DFT results

## amorphous form of InGaZnO4, O atom (bonded to 1 In, 1 Ga and 2 Zn; 3.64 Å from the defect) at an O vacancy (charge +2; the missing O was bonded to 1 In, 1 Ga and 2 Zn; nearest metals Zn at 1.9 Å, Ga at 2.0 Å, Zn at 2.4 Å, In at 2.5 Å and Ga at 3.2 Å)
r²SCAN results
remark: such values missed their lab check; a learned potential made the glass
NQCC C_Q for ¹⁷O: 1.89 MHz
quadrupolar asymmetry parameter ηQ: 0.21

## H interstitial in the interfacial region of Al2O3 on In-terminated (001) InAs, 0.1 Å into the amorphous Al2O3 from interface 2, the lower cation-terminated (001) face of InAs against Al2O3, bonded to 1 O at charge +1, bonded to 1 O at charge -1, Fermi level at the VBM of InAs, against H2 molecules
HISS results
remark: one site in one model; includes a wider rearrangement of the stack; the H stays a proton, with its electrons on the stack's own atoms; an unsure charge correction; not checked against measurements
formation energy (q = -1): 0.49 eV

## cubic GaP, Va_P–Cd_Ga center, charge +2, atom: Cd with 3 P at 2.45 Å, part of the defect
r²SCAN ΔSCF results
remark: such values missed their lab check, which had only other elements; one k-point can split like atoms by about 0.3 eV
Cd 3d core-level shift with respect to Cd_Ga in the -1 charge state: 1.48 eV
initial-state term of ΔEB(Cd 3d) (reference: Cd on the Ga site, defect charge -1): 1.34 eV
core-hole screening contribution to the Cd 3d binding-energy shift with respect to substitutional Cd_Ga with charge -1: 0.14 eV

## C_Si substitutional defect near the nitrided SiO2/4H-SiC(11-20) interface, 6.8 Å into the 4H-SiC from interface 1
TASK results
remark: one site in one model; shallow levels aren't counted
energetically favored charge state across the whole 4H-SiC bandgap: 0.00 e

## 2H-WSe2 (P63/mmc) with Sb on 1% of the Se sites (3.2×10²⁰ cm⁻³), bulk layered crystal, periodic array of neutral dopants, at the undoped r2SCAN+rVV10 lattice, no spin-orbit coupling
r²SCAN on r²SCAN+rVV10 geometries results
remark: the same calculation in HSE06 missed its lab check; the sampled k-points may miss some valleys
hole effective mass from the plasma frequency: 0.917 m₀
intraband plasma frequency: 0.696 eV

## vacant N site near the junction of Si3N4 with the (001) surface of Si, a-Si3N4 side, 2.3 Å from interface 2, site with 3 Si nearest neighbors
HSE06 results
remark: one site in one model; includes a wider rearrangement of the stack; the carrier is trapped on other atoms nearby; its rebonding leaves an atom further out short of a bond; this method missed its lab check
ε(0/-1) − E_VBM, a-Si3N4: 2.35 eV
(0/-1) charge transition level below the CBM of amorphous Si3N4: 2.10 eV

## baddeleyite-type HfO2, Tc on Hf's site, charge -2, spin 1/2, about C1 symmetry, nucleus: O with 2 Hf at 1.98 to 2.08 Å and 1 Tc at 2.08 Å, 2.08 Å from the atom with the most spin
r²SCAN on HSE06 geometries results
remark: in a test radical the isotropic part was over 25% off the all-electron value
¹⁷O isotropic hyperfine coupling constant: 1.11 MHz
anisotropic ¹⁷O hyperfine coupling constant b (A∥ = a + 2b): -2.80 MHz

## vacuum-separated ZrO2 (001) slab containing 6 cation planes and constructed from the non-centrosymmetric orthorhombic structure (space group Pca2_1), polar axis c, with 1 × (O added as a peroxide) on each face per 27 Å² cell, faces named by its polarization as cut
HSE06 on r²SCAN+rVV10 geometries results
remark: not checked against measurements; the film left that phase as it relaxed, and what it became depends on the search; rough, as the bare film leaves this phase
surface peroxide formation energy E_f per extra O atom (bare slab reference, O2 reservoir, negative if favorable): 0.269 eV

## indium-doped Zn2SnO4 (P4122) with In substituting on 3.12% of Zn sites (7.7×10²⁰ cm⁻³), periodic neutral impurity centers of point group 2, first coordination shell of 6 O, pristine r2SCAN lattice vectors, non-SOC calculation
TASK on r²SCAN geometries results
remark: not checked against measurements; another form is close in energy, and other methods may prefer it
dopant scattering strength for electrons 1.11 eV from the band edge at scattering vector 0.63 Å⁻¹, as rms matrix element times cell volume: 75 eV Å³

## h-BN, point defect N_B, at the measured lattice, charge +1, spin 1/2, about D3h symmetry, nucleus: N with 3 N at 1.38 Å, part of the defect and with the most spin
HSE06 results
p-orbital spin population in the atom's PAW sphere: 0.377 electrons

## Pca2₁ HfO2 with Sr on 6.25% and Ta on 12.5% of the cation sites, unstressed, one Hf26Ta4Sr2O64 SQS, +P to −P along the lowest unconstrained path located, 32 f.u. switched
r²SCAN+rVV10 results
remark: not checked against measurements; the saddle is unconfirmed
barrier height for polarization switching: 35.1 meV per formula unit

## (110)-cut slab of alpha-PbO2-type GeO2 (Pbcn) with 4 cationic layers and vacuum on both sides, planes indexed using lattice constants 4.3, 5.3, 4.8 Å, after adsorption of 2 H2O on each face of the 33 Å² cell
PBEsol on r²SCAN+rVV10 geometries results
remark: not checked against measurements; sensitive to the arrangement of H
absolute value of the vacuum-level discontinuity across the film: 0.00 eV

## aqueous cleavage of the Si-O bond of Si-OH at a corner of the cage Si4O6, whose other corners bear H (a cluster model of SiO2) by OH⁻, associative pathway, 3 additional explicit waters, etchant concentration 1 mol/L
PBE0-D3(BJ)/SMD//B3LYP-D4 results
remark: this method missed its lab check
Gibbs free energy change from the separated reactants to the product complex at 25 °C: -34.8 kJ/mol

## hydroxylated α-cristobalite SiO2(101) (single silanols, 4.9 OH/nm²), O atom (in C5H5O3Ru; bonded to 2 O) of the adsorbed product of the step O-Ru(C5H5)* + O3 → O-Ru(C5H5O3)* (earlier: RuCp2 binds at O-H and loses Cp as CpH), surface concentration Γ = 0.61 nm⁻²
HSE06 ΔSCF on r²SCAN+rVV10 geometries results
remark: its lab check passed, but had no case like this; the product may have lower forms; less sure, as electrons probably drifted into a level that the hole pulls down
O 1s core-level binding energy (CLBE, from the surface's pre-adsorption vacuum level, aligned to one measured peak): 540.48 eV
XPS chemical shift of O 1s from the substrate component: 2.53 eV

## amorphous 1:4:1 indium-gallium-zinc oxide, O atom (neighbours Ga at 1.88 Å (which has 4 O), Ga at 1.93 Å (4 O), In at 2.31 Å (6 O); 2.22 Å from the defect) at an O vacancy (charge +2; the missing O was bonded to 1 Ga and 2 Zn; nearest metals Ga at 2.2 Å, Zn at 2.4 Å, Zn at 2.6 Å, Ga at 3.2 Å and Ga at 3.5 Å)
LAK on r²SCAN geometries results
remark: such values missed their lab check; a learned potential made the glass; includes a lasting rearrangement of the glass
NQCC C_Q for ¹⁷O: -5.06 MHz
quadrupolar asymmetry parameter ηQ: 0.78

## amorphous In-Ga oxide (In:Ga = 1:2), Ga atom (with a share of the trapped electrons; neighbours O at 1.89, 1.93 and 1.95 Å; nearest metal In at 2.71 Å; 1.59 Å from the defect) at an O vacancy (charge 0; the missing O was bonded to 1 In and 2 Ga; nearest metals Ga at 1.6 Å, In at 1.7 Å, Ga at 1.9 Å, Ga at 3.0 Å and Ga at 3.4 Å)
HSE06 ΔSCF on r²SCAN geometries results
remark: not checked against measurements; a learned potential made the glass
EB(Ga 2p) − ⟨EB(Ga 2p, defect-free film)⟩: -0.42 eV

## a-InGaO (In:Ga = 2:1), O atom (bonded to 3 In; 2.97 Å from the defect) at an O vacancy (charge 0; the missing O was bonded to 2 In and 1 Ga; nearest metals Ga at 1.7 Å, In at 1.9 Å, In at 2.4 Å, In at 3.0 Å and Ga at 3.1 Å)
HSE06 on r²SCAN geometries results
remark: such values missed their lab check; a learned potential made the glass
NQCC C_Q for ¹⁷O: 6.44 MHz

## Ga dangling bond (back-bonds to two As and one O) near Al2O3 on In0.5Ga0.5As(001) with a cation-terminated surface, 0.5 Å into the In0.5Ga0.5As from interface 2, the lower cation-terminated (001) face of In0.5Ga0.5As against Al2O3, total charge 0, reaction: among the atoms of Ga-H + H′2, a step that breaks In-H and H-H and forms Ga-H, In-O and H-H
RPBE results
remark: one path at one site in one model; a more direct path may be much lower; the reactants have a lower arrangement; not checked against measurements
activation barrier in the forward direction: 0.36 eV

## cubic Si (space group Fd-3m, no. 227), Ag on Si's site at the 30° Shockley partial, Burgers vector 1/6⟨112⟩, line along ⟨110⟩, glide plane (111), core structure: glide set, with its core atoms paired along the line, one defect per 15.4 Å of line
r²SCAN results
remark: this method missed its lab check
binding energy to the dislocation (positive = attractive) for a mid-gap Fermi level, charge state -1 at the core and 0 in the bulk: 1.35 eV
segregation energy to the dislocation for charge state +1, sign chosen so that positive means attraction: 1.27 eV
segregation energy to the dislocation for charge state 0, sign chosen so that positive means attraction: 1.28 eV
segregation energy to the dislocation for charge state -1, sign chosen so that positive means attraction: 1.51 eV

## Sn-doped Σ11(113)[1-10] symmetric tilt grain boundary in bcc Mo, Mo-site substitution, solute areal density 1.01 nm⁻²
r²SCAN results
minimum Sn–Mo separation: 2.80 angstrom
QTAIM (Bader) atomic charge of the Sn solute: -0.06 e
extra boundary-normal displacement of the grains compared with the clean boundary (positive = expansion): 0.04 angstrom

## Co(iPr-amd)2 adsorbed on Si-terminated CoSi2(111) precovered with 0.7 iPr-amd per nm², 1.49 nm² cell, iPr-amd: N,N'-diisopropylacetamidinate
rev-vdW-DF2 results
remark: this method missed its lab check on clean surfaces; it binds differently on the clean surface
change in adsorption energy relative to the clean surface (positive = weaker binding): 1.11 eV

## a-GaZnO (Ga:Zn = 1:5), Zn atom (bonded to 4 O; 3.04 Å from the defect) at interstitial H (charge -1; as a hydroxyl; nearest metals Zn at 2.3 Å, Zn at 2.5 Å, Zn at 2.8 Å, Zn at 3.0 Å and Zn at 3.4 Å)
r²SCAN results
remark: such values missed their lab check; a learned potential made the glass; metals trap two of the electrons, and in HSE06 such forms are almost never as stable as charge +1; includes a lasting rearrangement of the glass
⁶⁷Zn quadrupolar coupling constant C_Q: 21.3 MHz
quadrupolar asymmetry parameter ηQ: 0.46

## clean Co(0001), band of the wag of CH2 bonded to C and S (mixed with the rock of CH3 bonded to C; one mode per cell) at the reacting site after the step EtSH → SEt* + H* (EtSH dissociates at a bond to H), cell area 0.8 nm²
PBEsol results
remark: not checked against measurements; the product may have lower forms
integrated IR absorption intensity per cell, polarised along the surface normal: 8.6 km/mol

## amorphous 2:1:2 indium-gallium-zinc oxide, In atom (with a share of the trapped electrons; neighbours O at 2.08, 2.10 and 2.12 Å; nearest metal Zn at 2.56 Å; 5.11 Å from the defect) at interstitial H (charge -1; as a hydroxyl; nearest metals Zn at 2.6 Å, Zn at 2.7 Å, In at 2.7 Å, Ga at 3.0 Å and Zn at 3.2 Å)
LAK on r²SCAN geometries results
remark: such values missed their lab check, which had only other elements; a learned potential made the glass; it may ionize in a larger cell; metals trap two of the electrons, and in HSE06 such forms are almost never as stable as charge +1; includes a lasting rearrangement of the glass
¹¹⁵In NQCC (C_Q): -277 MHz
quadrupolar asymmetry parameter ηQ: 0.15

## the aqueous cleavage of the Si-Si bond of SiHF-Si on an edge of a ten-atom cage cut from silicon and capped with H, as on a (100) face (a cluster model of silicon) by HF2⁻ with NH4⁺, 3 further explicit waters, etchant at 1 mol/L, its parts already together, associative path
r²SCAN-D4/SMD//B3LYP-D4 results
remark: this method missed its lab check
Gibbs free energy of the reactant complex relative to the separated reactants at 25 °C: 20.5 kJ/mol
first transition-state free energy with respect to infinitely separated reactants (silicon–fluorine bond formation and hydrogen transfer, 25 °C): 33.5 kJ/mol
Gibbs free energy of the first intermediate (adduct) relative to the separated reactants at 25 °C: 18.3 kJ/mol
relative free energy of the bond-cleaved second intermediate bearing a new group on its center (25 °C, sum of isolated reactants set to zero): 59.9 kJ/mol
G_rel of TS3 (Si–O formation + H transfer, 25 °C, zero at isolated reactants): 52.4 kJ/mol
Gibbs free energy change from the separated reactants to the product complex at 25 °C: -79.3 kJ/mol

## a-GaZnO (Ga:Zn = 2:1), Zn atom (bonded to 3 O and 1 H; to 5 O without the defect; 1.91 Å from the defect) at an O vacancy holding one H (charge +1; as H on metal; the missing O was bonded to 2 Ga and 2 Zn; nearest metals Ga at 2.2 Å, Zn at 2.4 Å, Ga at 2.4 Å, Zn at 2.6 Å and Ga at 3.5 Å)
r²SCAN results
remark: such values missed their lab check; a learned potential made the glass
⁶⁷Zn quadrupolar coupling constant C_Q: 28.4 MHz
quadrupolar asymmetry parameter ηQ: 0.59

## β-Si3N4 (space group P63/m), Si on N's site next to Si on N's site, charge -1, spin 1/2, on the N site with 3 Si at a mean 1.73 Å and the N site with 3 Si at a mean 1.73 Å, about C1 symmetry, nucleus: Si with 4 N at 1.73 to 1.74 Å, 5.29 Å from the atom with the most spin
r²SCAN on HSE06 geometries results
remark: this charge is never the stable one; the isotropic part lacks core polarization
isotropic ²⁹Si hyperfine parameter A_iso: -33.2 MHz
silicon-29 dipolar hyperfine coupling constant (A∥ − A_iso)/2: -1.78 MHz

## MgZn3Se4 (space group P-43m), Y on Zn's site, an ordered alloy
r²SCAN with HSE06 band edges results
remark: this method missed its lab check
maximum stable charge state: 1 e
q_min (lowest stable charge state): 0.00 e

## α-Al2O3, point defect Pd_Al, charge 0, spin 1/2, about C1 symmetry, nucleus: O with 4 Al at 1.83 to 2.01 Å, 4.24 Å from the atom with the most spin
PBEsol on HSE06 geometries results
¹⁷O isotropic hyperfine coupling constant: -5.67 MHz
anisotropic ¹⁷O hyperfine coupling constant b (A∥ = a + 2b): -1.60 MHz
CQ(¹⁷O): 2.03 MHz
Voronoi spin population of the atom: 0.009 electrons

## gas-phase ligand transfer Pt(acac)2 + SiH2Cl2 -> PtH(acac) + SiHCl2OC(CH3)(CHC(CH3)(O)), acac: acetylacetonate
transition-state theory with Eckart tunneling on ωB97M-V//ωB97X-D3(BJ) results
remark: not checked against measurements
log10 of the ratio of reaction rate to collision rate at 100 °C in the high-pressure limit: -19.5
log10 of the ratio of reaction rate to collision rate at 200 °C in the high-pressure limit: -16.5
log10 of the ratio of reaction rate to collision rate at 300 °C in the high-pressure limit: -14.5
log10 of the ratio of reaction rate to collision rate at 400 °C in the high-pressure limit: -13.1

## tetragonal IrO2 (space group P42/mnm, no. 136), vacancy-mediated migration of Co, Ir sublattice, paired with V_Ir, rich limits at the elemental references or the onset of spontaneous vacancy formation, other compounds not considered
r²SCAN results
remark: this method missed its lab check; a lower path may be missing; diffusion in real samples may be far faster
activation energy for diffusion including vacancy formation in the iridium-rich limit: 8.17 eV
activation energy for diffusion including vacancy formation in the oxygen-rich limit: 5.31 eV

## InAlP2 (P-4m2) with 3.12% Se substitution for P (6.8×10²⁰ cm⁻³), ordered alloy supercell, periodic charge-neutral doping, pristine r2SCAN lattice constants, SOC not included
HSE06 on r²SCAN geometries results
remark: this method missed its lab check
cc component of the optical mass tensor for undoped host bands rigidly filled to the same electron density: 0.353 m₀
optical effective mass for E ⊥ c (pure host, rigid bands, equal electron count): 0.482 m₀